Calculated properties

monoclinic ordered NiGe0.25Si0.75 [Pm]
functional: SevenNet-l3i5 (machine-learned potential)
min. optical phonon freq. at Γ (imag. as negative): 121.5 1/cm

tetragonal ordered Zr0.5Ti0.5Ge [P4/mmm]
functional: r²SCAN
volume per atom: 19.0 Å³/atom

Si2AlMo2N5 [R3m]
functional: PBE
remark: doubtful: it includes the strain energy of another functional's geometry
formation energy from the elements: -0.43 eV atom⁻¹

θ-TaN, +2.4% biaxial strain in the (0001) plane, other dimensions held
functional: PBEsol
avg. NN distance rNN: 2.247 Å
minimum first-shell distance around Ta: 2.247 Å
largest Ta–ligand distance in the first coordination shell: 2.247 Å

tetragonal ordered InP0.5Sb0.5 [P-4m2]
functional: PET-OMat-S (machine-learned potential)
volume per atom: 31.3 Å³/atom

monoclinic WS3 [P21/c]
functional: r²SCAN
remark: doubtful: it includes the strain energy of another functional's geometry
formation energy from the elements: -0.39 eV atom⁻¹

orthorhombic La2Se2HI [Pmm2]
functional: HSE06@PBE
theoretical min. direct gap: 1.307 eV

BiGaSeTe2, nanosheet, on the lattice of BiSbSeTe2
functional: r²SCAN
electron affinity (EA): 4.34 eV